Computed values

formula & space group & system & functional & remark & surface formation energy [J m⁻²] \\
\hline
La5CuPb3 & P63/mcm & (10-12) surface & r²SCAN & perhaps lowered by a distortion & 0.80 \\
Ba$_{3}$WN$_{4}$ & Pbca & (010)-oriented surface & r²SCAN & - & 0.65 \\
Ca$_{7}$Cd(O$_{2}$)$_{8}$ & P1 & (01$\bar{1}$)-oriented surface & r²SCAN & - & 0.77 \\
K$_{4}$Au$_{8}$Ga & C2/m & (001)-oriented surface & r²SCAN & - & 0.52 \\
Ag$_{16}$RhSn$_{7}$Te$_{8}$S$_{16}$ & P1 & (010)-oriented surface & r²SCAN+rVV10 & - & 0.52 \\
Re$_{3}$Pd & Pm$\bar{3}$m & (111)-oriented surface & r²SCAN & - & 2.41 \\
BaNi$_{2}$Ge$_{2}$ & I4/mmm & (102)-oriented surface, treated as non-magnetic & r²SCAN & - & 0.87 \\
MgFe6Ge6 & P6/mmm & (10-11) surface & r²SCAN & - & 1.37 \\
AlSb$_{15}$Br$_{48}$ & Cm & (13$\bar{1}$)-oriented surface & r²SCAN+rVV10 & - & 0.16 \\
Pd$_{4}$AuB & C2/m & (31$\bar{1}$)-oriented surface & r²SCAN & - & 1.54 \\
TiBe$_{12}$ & I4/mmm & (321)-oriented surface & r²SCAN & - & 2.59 \\
Y$_{2}$GaSe & P6$_{3}$/mmc & (10$\bar{1}$2)-oriented surface & r²SCAN+rVV10 & - & 0.84 \\
LiTaTeO6 & R3 & (2-1-16) surface & r²SCAN+rVV10 & may be polar & 1.63 \\
CuGa$_{2}$AsS$_{2}$ & I$\bar{4}$m2 & (001)-oriented surface & r²SCAN & - & 0.42 \\
Ti$_{6}$Fe$_{7}$Al$_{16}$ & Fm$\bar{3}$m & (110)-oriented surface & r²SCAN & - & 1.85 \\
Ca$_{35}$TaN$_{12}$Te$_{18}$ & P1 & (010)-oriented surface & r²SCAN+rVV10 & may be polar & 0.85 \\
SrNiAl$_{4}$ & Pmma & (001)-oriented surface, treated as non-magnetic & r²SCAN & - & 0.85 \\
Sc3BO6 & Pnma & (121) surface & r²SCAN & - & 1.44 \\
Be$_{8}$Cd$_{8}$Ge$_{16}$AsP$_{31}$ & P1 & (11$\bar{1}$)-oriented surface & r²SCAN & - & 0.84 \\
Al3AsTe3 & Cm & (001) surface & r²SCAN+rVV10 & - & 0.49 \\
Fe$_{4}$Al$_{3}$Ge & P4/mmm & (103)-oriented surface & r²SCAN & - & 1.46 \\
Ag$_{3}$SiTe$_{4}$ & I$\bar{4}$2m & (001)-oriented surface & r²SCAN & - & 0.29 \\
SrBe$_{8}$Cd$_{7}$Si$_{16}$As$_{32}$ & I$\bar{4}$ & (102)-oriented surface & r²SCAN & - & 0.69 \\
BaSc$_{2}$(SeO$_{3}$)$_{4}$ & P$\bar{1}$ & (01$\bar{1}$)-oriented surface & r²SCAN & perhaps lowered by a distortion & 0.51 \\
SnSi$_{23}$Se$_{48}$ & C2 & (010)-oriented surface & r²SCAN+rVV10 & - & 0.13 \\
ScRhSb & F$\bar{4}$3m & (331)-oriented surface & r²SCAN & - & 1.33 \\
Ta2GeC & P63/mmc & (10-10) surface & r²SCAN & - & 1.99 \\
Ba$_{5}$SrO$_{6}$ & C2/m & (10$\bar{1}$)-oriented surface & GGA-PBEsol & - & 0.36 \\
Sc$_{17}$SnB$_{36}$ & R$\bar{3}$m & (10$\bar{1}$1)-oriented surface & r²SCAN & - & 2.54 \\
AuPN$_{2}$ & I$\bar{4}$2d & (310)-oriented surface & r²SCAN & - & 0.82 \\
Sc$_{6}$TeO$_{12}$ & R$\bar{3}$ & (0001)-oriented surface & r²SCAN & - & 0.98 \\
ZnInAsSe & R3m & (10$\bar{1}$4)-oriented surface & r²SCAN & - & 0.63 \\